First-principles data

LaNiBN [P4/nmm], +2.4% biaxial strain in the (110) plane, other dimensions held / GGA-PBEsol / average nearest-neighbour interatomic distance 1.910 Å / minimum distance from Ni to its nearest neighbors 2.163 Å / maximum distance from Ni to its first-shell neighbors 2.163 Å